Calculated properties

We ran binary-encounter-Bethe (BEB) theory on G0W0 levels//ωB97X-D3(BJ) on gaseous SiF2ClBr (name: bromochlorodifluorosilane) (remark: not checked against measurements) and found that its electron-impact ionization rate coefficient (Maxwellian electrons, kT = 2 eV) is 1.3e-16 m³/s, its electron-impact ionization rate coefficient (Maxwellian electrons, kT = 3 eV) is 1.4e-15 m³/s, its electron-impact ionization rate coefficient (Maxwellian electrons, kT = 5 eV) is 1.1e-14 m³/s and its electron-impact ionization rate coefficient (Maxwellian electrons, kT = 10 eV) is 6.8e-14 m³/s.

We ran binary-encounter-Bethe (BEB) theory on Hartree-Fock orbitals with an ωB97M-V threshold on gaseous Fe(allyl)2 (name: bis(allyl)iron) (remark: not checked against measurements) and found that its electron-impact ionization rate coefficient (Maxwellian electrons, kT = 2 eV) is 7.9e-16 m³/s.

We ran binary-encounter-Bethe (BEB) theory on G0W0 levels//ωB97X-D3(BJ) on gaseous HfCp2 (name: bis(cyclopentadienyl)hafnium) (remark: not checked against measurements; a ground state's spin is unsure) and found that its electron-impact ionization rate coefficient (Maxwellian electrons, kT = 2 eV) is 4.5e-15 m³/s, its electron-impact ionization rate coefficient (Maxwellian electrons, kT = 3 eV) is 1.9e-14 m³/s, its electron-impact ionization rate coefficient (Maxwellian electrons, kT = 5 eV) is 7.3e-14 m³/s and its electron-impact ionization rate coefficient (Maxwellian electrons, kT = 10 eV) is 2.8e-13 m³/s.

When gaseous TeBr2 (name: tellurium dibromide) is calculated with binary-encounter-Bethe (BEB) theory on G0W0 levels//ωB97X-D3(BJ) (remark: not checked against measurements), the electron-impact ionization rate coefficient (Maxwellian electrons, kT = 2 eV) is 7.8e-16 m³/s, the electron-impact ionization rate coefficient (Maxwellian electrons, kT = 3 eV) is 5.3e-15 m³/s, the electron-impact ionization rate coefficient (Maxwellian electrons, kT = 5 eV) is 2.9e-14 m³/s and the electron-impact ionization rate coefficient (Maxwellian electrons, kT = 10 eV) is 1.3e-13 m³/s.

When gaseous CoOI (name: iodooxocobalt) is calculated with binary-encounter-Bethe (BEB) theory on G0W0 levels//ωB97X-D3(BJ) (remark: not checked against measurements), the electron-impact ionization rate coefficient (Maxwellian electrons, kT = 2 eV) is 3.9e-16 m³/s, the electron-impact ionization rate coefficient (Maxwellian electrons, kT = 3 eV) is 2.9e-15 m³/s, the electron-impact ionization rate coefficient (Maxwellian electrons, kT = 5 eV) is 1.7e-14 m³/s and the electron-impact ionization rate coefficient (Maxwellian electrons, kT = 10 eV) is 7.9e-14 m³/s.

When gaseous Cr(CO)5(CNMe) (name: pentacarbonyl(methyl isocyanide)chromium) is calculated with binary-encounter-Bethe (BEB) theory on G0W0 levels//ωB97X-D3(BJ) (remark: not checked against measurements), the electron-impact ionization rate coefficient (Maxwellian electrons, kT = 2 eV) is 9.8e-16 m³/s, the electron-impact ionization rate coefficient (Maxwellian electrons, kT = 3 eV) is 5.6e-15 m³/s, the electron-impact ionization rate coefficient (Maxwellian electrons, kT = 5 eV) is 3.1e-14 m³/s and the electron-impact ionization rate coefficient (Maxwellian electrons, kT = 10 eV) is 1.6e-13 m³/s.

When gaseous GaMe2I (name: iododimethylgallium) is calculated with binary-encounter-Bethe (BEB) theory on G0W0 levels//ωB97X-D3(BJ) (remark: not checked against measurements), the electron-impact ionization rate coefficient (Maxwellian electrons, kT = 2 eV) is 6.7e-16 m³/s, the electron-impact ionization rate coefficient (Maxwellian electrons, kT = 3 eV) is 4.8e-15 m³/s, the electron-impact ionization rate coefficient (Maxwellian electrons, kT = 5 eV) is 2.7e-14 m³/s and the electron-impact ionization rate coefficient (Maxwellian electrons, kT = 10 eV) is 1.2e-13 m³/s.

When gaseous SiMe3(hfac) (name: (hexafluoroacetylacetonato)trimethylsilane) is calculated with binary-encounter-Bethe (BEB) theory on Hartree-Fock orbitals with an ωB97M-V threshold (remark: not checked against measurements), the electron-impact ionization rate coefficient (Maxwellian electrons, kT = 2 eV) is 2.1e-16 m³/s, the electron-impact ionization rate coefficient (Maxwellian electrons, kT = 3 eV) is 2.2e-15 m³/s, the electron-impact ionization rate coefficient (Maxwellian electrons, kT = 5 eV) is 1.9e-14 m³/s and the electron-impact ionization rate coefficient (Maxwellian electrons, kT = 10 eV) is 1.3e-13 m³/s.

We ran binary-encounter-Bethe (BEB) theory on G0W0 levels//ωB97X-D3(BJ) on gaseous Sb4 (name: tetraantimony) (remark: not checked against measurements) and found that its electron-impact ionization rate coefficient (Maxwellian electrons, kT = 2 eV) is 2.9e-15 m³/s, its electron-impact ionization rate coefficient (Maxwellian electrons, kT = 3 eV) is 1.6e-14 m³/s, its electron-impact ionization rate coefficient (Maxwellian electrons, kT = 5 eV) is 7e-14 m³/s and its electron-impact ionization rate coefficient (Maxwellian electrons, kT = 10 eV) is 2.5e-13 m³/s.

When gaseous AsH2(NH2) (name: aminoarsine) is calculated with binary-encounter-Bethe (BEB) theory on G0W0 levels//ωB97X-D3(BJ) (remark: not checked against measurements), the electron-impact ionization rate coefficient (Maxwellian electrons, kT = 2 eV) is 2.7e-16 m³/s, the electron-impact ionization rate coefficient (Maxwellian electrons, kT = 3 eV) is 2.1e-15 m³/s, the electron-impact ionization rate coefficient (Maxwellian electrons, kT = 5 eV) is 1.3e-14 m³/s and the electron-impact ionization rate coefficient (Maxwellian electrons, kT = 10 eV) is 6e-14 m³/s.

When gaseous InPhCl2 (name: dichloro(phenyl)indium) is calculated with binary-encounter-Bethe (BEB) theory on G0W0 levels//ωB97X-D3(BJ) (remark: not checked against measurements), the electron-impact ionization rate coefficient (Maxwellian electrons, kT = 2 eV) is 6.3e-16 m³/s, the electron-impact ionization rate coefficient (Maxwellian electrons, kT = 3 eV) is 5.2e-15 m³/s, the electron-impact ionization rate coefficient (Maxwellian electrons, kT = 5 eV) is 3.4e-14 m³/s and the electron-impact ionization rate coefficient (Maxwellian electrons, kT = 10 eV) is 1.7e-13 m³/s.

When gaseous FeBr(CO) (name: bromo(carbonyl)iron) is calculated with binary-encounter-Bethe (BEB) theory on Hartree-Fock orbitals with an ωB97M-V threshold (remark: not checked against measurements), the electron-impact ionization rate coefficient (Maxwellian electrons, kT = 2 eV) is 3.2e-16 m³/s.